Calculated properties

Task: estimate the DFT (r2SCAN) result for ScAuGe(10-10) (space group P6_3mc, hexagonal) (14.9-Å-thick slab) (remark: doubtful: it includes the strain energy of another functional's geometry).
Answer: surface energy γ 1.54 J/m2

Task: estimate the DFT-LDA result for ordered W0.5Mo0.5O3 (space group P4mm, tetragonal).
Answer: E_f -2.40 eV atom⁻¹